First-principles data

* MgMn2As2 (P-3m1), (10-11) surface: DFT (r2SCAN) specific surface energy 0.63 J/m^2
* monoclinic Sn₅Te₆ (C2/m), temperature: 300: DFT (r2SCAN) (remark: without scattering by electrons; metallic, and in good metals electrons carry most of the heat; the lattice part leaves out scattering by electrons, so may be too high) phonon thermal conductivity κ_ph in the direction where it is highest, from the Boltzmann equation with r2SCAN at 300 K 1.40 W/m·K, Tr(κ_L)/3 of the isotopically pure material at 300 K (BTE, r2SCAN functional) 1.13 W/m·K, κ_L along a at 300 K (BTE, r2SCAN) 1.19 W/m·K, lattice thermal conductivity along the b axis at 300 K (BTE, r2SCAN) 1.05 W/m·K, κ_L along c at 300 K (r2SCAN-BTE) 1.28 W/m·K
* clinopyroxene ZnSiO3 (C2/c): DFT (r2SCAN) κ_L along a at 300 K (BTE, r2SCAN) 2.27 W/m·K, lattice thermal conductivity along the b axis at 300 K (BTE, r2SCAN) 2.02 W/m·K, κ_L along c at 300 K (r2SCAN-BTE) 4.97 W/m·K, phonon MFP at 50% of cumulative κ_L at 300 K from the Boltzmann transport equation with r2SCAN 6.7 nm, Tr(κ_L)/3 of the isotopically pure material at 300 K (BTE, r2SCAN functional) 3.32 W/m·K, r2SCAN BTE 4ph share of heat-carrying phonon scattering at T = 300 K 16.0 %
* monoclinic Br₂CrI₄Mn₂ (C2/m): hybrid DFT (HSE06) computed E_g 2.31 eV